{"compound": "VPt", "space_group": "#65", "method": "r2SCAN", "remark": "without LO-TO splitting", "highest optical phonon frequency at Γ [cm^-1]": 305}
{"compound": "Ta2Pt3", "space_group": "#69", "method": "rev-vdW-DF2", "calculated electronic band gap [eV]": 0.0}
{"compound": "NbWRu6Si4", "space_group": "I4/mmm", "system": "-1% uniaxial strain along [001]", "method": "PBEsol", "frequency of the lowest Γ-point optical mode (negative values denote imaginary frequencies) [cm^-1]": 68.53}
{"compound": "WTi2Al", "space_group": "#131", "method": "PBEsol", "formation energy per atom [eV/atom]": -0.2}
{"compound": "Sc2BiAsO6", "space_group": "#160", "method": "r2SCAN", "remark": "without LO-TO splitting", "highest optical phonon frequency at Γ [cm^-1]": 751}
{"compound": "α-quartz GeO2", "space_group": "P3221", "lab value": "band gap 6.6 eV (hexagonal, quartz type)", "method": "M06", "calculated smallest direct gap [eV]": 5.887}
{"compound": "Co2CuAl", "space_group": "Fm-3m", "system": "on the lattice of Rh2CuAl", "method": "PBEsol+DMFT", "long-time d-shell moment in the paramagnet (maximum over sites) [μ_B]": 0.632, "maximum equal-time d-shell moment [μ_B]": 1.521, "quasiparticle mass enhancement": 2.107}
{"compound": "SrThF6", "space_group": "#148", "method": "SG4", "frequency of the lowest Γ-point optical mode (negative values denote imaginary frequencies) [cm^-1]": 39.55}
{"compound": "SrZn2GaSn", "space_group": "#44", "method": "PBEsol", "atomic volume [Å³/atom]": 21}
{"compound": "SrCoS2O8", "space_group": "#12", "method": "PBEsol", "B_0 [GPa]": 58}
{"compound": "stannite Cu2HgSnSe4", "space_group": "I-42m", "system": "+4.5% shear strain between [001] and [110]", "method": "PBEsol", "remark": "without LO-TO splitting", "highest optical phonon frequency at Γ [cm^-1]": 224}
{"compound": "Cd3BeS2Se2", "space_group": "R3m", "method": "PET-OMat-S (machine-learned potential)", "polycrystalline shear modulus in the Voigt-Reuss-Hill approximation [GPa]": 18.11, "modulus of elasticity (Hill average) [GPa]": 48.73, "C11 [GPa]": 74.12, "C12 [GPa]": 38.31, "C13 [GPa]": 37.06, "C33 [GPa]": 106.0}